Simulation summary

With PBEsol, we obtain for Ti-substituted Pca2₁ ZrO2, 12.5% of cation sites ((111) film at -2% biaxial strain, one quasi-random Zr28Ti4O64 cell, lowest unconstrained path found for polarization reversal in 32 formula units) (remark: not checked against measurements) a ΔE_sw (switching barrier) of 16.8 meV per formula unit.

Calculations on polar orthorhombic (Pca21) HfO2 with Mg on 6.25% of the cation sites and compensating vacancies on 3.12% of the O sites ((111) film at +2% biaxial strain, one quasi-random Hf30Mg2O62 cell, lowest unconstrained path found for polarization reversal in 32 formula units) with r²SCAN (remark: not checked against measurements) yield a ΔE_sw (switching barrier) of 22.3 meV per formula unit.

Calculations on wurtzite GaN with Ca on 8.33% of the cation sites and Ti on 8.33% of the cation sites ((0001) film at -2% biaxial strain, one quasi-random Ga40Ca4Ti4N48 cell, uniform polarization reversal through the layered hexagonal structure) with r2SCAN+rVV10 (remark: not checked against measurements) yield a ΔE_sw (switching barrier) of 567.9 meV per formula unit, an energy of the polarization-reversed state with respect to the starting state, for a fixed dopant arrangement of 7.7 meV per formula unit and a ferroelectric polarization P_s along c, half of the total reversal 2P_s of 136.1 μC/cm².

Calculations on polar orthorhombic (Pca21) HfO2 with Ca on 3.12% of the cation sites and Nb on 6.25% of the cation sites (stress-free, one quasi-random Hf29Nb2CaO64 cell, uniform polarization reversal with oxygen crossing the cation planes, through Pbcm) with PBEsol (remark: not checked against measurements) yield a ΔE_sw (switching barrier) of 159.1 meV per formula unit, an energy of the polarization-reversed state with respect to the starting state, for a fixed dopant arrangement of -0.6 meV per formula unit and a ferroelectric polarization P_s along c, half of the total reversal 2P_s of 67.5 μC/cm².